rMS-RPBEl predicts that NiCs2F5 (P4/mmm) (remark: doubtful: it includes the strain energy of another functional's geometry) has a heat of formation of -2.2 eV/atom.
rev-vdW-DF2 gives Ge2ZnO2Cl2 (C2/m) a heat of formation of -1.3 eV/atom.
r2SCAN gives HgSrBaP2 (Cmc2_1) a heat of formation of -1.0 eV/atom.
PET-OMat-S (machine-learned potential) predicts that BiGaTe (Pnma) (remark: doubtful: it relaxed to a cell whose proportions differ from the given one's by over 8%) has a heat of formation of -0.2 eV/atom.
r²SCAN+rVV10 predicts that Sn2Ge2SeTe3 (Pm) has a heat of formation of -0.2 eV/atom.
r2SCAN predicts that Pd2Co3Si5 (C2/m) has a heat of formation of -0.3 eV/atom.
SevenNet-0 (machine-learned potential) predicts that Cu6Pt5Ni3Co2 (P1) (P1 order with 59% unlike pairs) has a heat of formation of 0.0 eV/atom.
PBEsol gives K2Ca2SbBi (P4mm) a heat of formation of -0.8 eV/atom.